tetragonal InYN₂ (P4/mmm) / PET-MAD-S 1.6 (machine-learned potential) / Hill shear modulus: 107.2 GPa / E_Hill: 263.2 GPa / c11: 321.5 GPa / c12: 73.04 GPa / c13: 91.17 GPa / c33: 297.9 GPa
tetragonal ZnLaSbO (P4/nmm) / SevenNet-0+D3(BJ) (machine-learned potential) / Hill shear modulus: 23.23 GPa / E_Hill: 61.65 GPa / c11: 116.5 GPa / c12: 61.71 GPa / c13: 46.88 GPa / c33: 53.12 GPa
trigonal Al₃In₃N₂As₄ (P3m1) / MACE-MPA-0 (machine-learned potential) / Hill shear modulus: 19.41 GPa / E_Hill: 53.47 GPa / c11: 89.32 GPa / c12: 66.07 GPa / c13: 53.02 GPa / c33: 136.6 GPa
trigonal Co₂OTe (P3m1) / PET-OMat-S (machine-learned potential) (remark: doubtful: it relaxed to a cell whose proportions differ from the given one's by over 8%) / Hill shear modulus: 16.83 GPa / E_Hill: 46.47 GPa / c11: 81.96 GPa / c12: 57.29 GPa / c13: 50.28 GPa / c33: 105.2 GPa
Pd (palladium) / SevenNet-l3i5 (machine-learned potential) / Hill shear modulus: 53.12 GPa / E_Hill: 144.0 GPa / c11: 203.9 GPa / c12: 147.3 GPa / c44: 80.79 GPa [measured: shear modulus = 46.1 GPa (fcc), Young's modulus = 112 GPa, C11 = 226.2 GPa (280 K), C12 = 176 GPa (cubic, single crystal, 298 K, adiabatic), C44 = 71.7 GPa (single crystal)]
tetragonal Al₃PAs₂ (I-4m2) / PET-OMat-S (machine-learned potential) / Hill shear modulus: 41.87 GPa / E_Hill: 105.2 GPa / c11: 135.9 GPa / c12: 27.86 GPa / c13: 52.65 GPa / c33: 109.8 GPa
Fe2PtCo (Pmmm) / EAM (force field) / Hill shear modulus: 40.33 GPa / E_Hill: 112.1 GPa / Voigt-Reuss-Hill Poisson ratio ν_VRH: 0.390 / aggregate compressional wave velocity VP: 4.192 km/s / S-wave velocity of the polycrystalline material: 1.781 km/s / Debye temperature from elastic wave velocities: 262.2 K
InGaN2 (P3m1) / GFN1-xTB (tight binding) / Hill shear modulus: 37.67 GPa / E_Hill: 98.65 GPa / c11: 137.1 GPa / c12: 59.65 GPa / c13: 54.67 GPa / c33: 165.5 GPa
hexagonal InAgSb₂ (P-6m2) / MACE-MPA-0 (machine-learned potential) / Hill shear modulus: 8.46 GPa / E_Hill: 24.05 GPa / c11: 56.56 GPa / c12: 46.98 GPa / c13: 46.38 GPa / c33: 74.91 GPa
orthorhombic NbTa₂N₃ (Amm2) / SevenNet-0 (machine-learned potential) / Hill shear modulus: 152.2 GPa / E_Hill: 395.9 GPa / Voigt-Reuss-Hill Poisson ratio ν_VRH: 0.301 / aggregate compressional wave velocity VP: 6.540 km/s / S-wave velocity of the polycrystalline material: 3.490 km/s / Debye temperature from elastic wave velocities: 521.8 K
inverse perovskite lithium barium hydride / PBE+D4 / Hill shear modulus: 41.93 GPa / E_Hill: 92.38 GPa / c11: 90.21 GPa / c12: 12.85 GPa / c44: 44.25 GPa
tetragonal Ca₄P₂O (I4/mmm), on the lattice of Ca4As2O / PET-OMat-S (machine-learned potential) / Hill shear modulus: 39.58 GPa / E_Hill: 94.17 GPa / c11: 115.1 GPa / c12: 18.71 GPa / c13: 23.36 GPa / c33: 95.07 GPa
Zn2SSe (P-4m2) / PBE / Hill shear modulus: 30.02 GPa / E_Hill: 77.83 GPa / c11: 112.1 GPa / c12: 28.70 GPa / c13: 50.80 GPa
rhombohedral La₂BiTiO₆ (R3) / CHGNet 0.3.0 (machine-learned potential) / Hill shear modulus: 15.39 GPa / E_Hill: 43.32 GPa / c11: 127.7 GPa / c12: 90.32 GPa / c13: 55.52 GPa / c33: 81.83 GPa
rhombohedral Zn₅STe₄ (R3m) / MACE-MPA-0 (machine-learned potential) / Hill shear modulus: 20.54 GPa / E_Hill: 53.69 GPa / c11: 77.47 GPa / c12: 33.68 GPa / c13: 25.96 GPa / c33: 91.67 GPa
monoclinic Zn₂CaPAs (P2/m) / PET-MAD-S 1.6 (machine-learned potential) / Hill shear modulus: 25.77 GPa / E_Hill: 67.39 GPa / Voigt-Reuss-Hill Poisson ratio ν_VRH: 0.308 / aggregate compressional wave velocity VP: 4.667 km/s / S-wave velocity of the polycrystalline material: 2.460 km/s / Debye temperature from elastic wave velocities: 294.1 K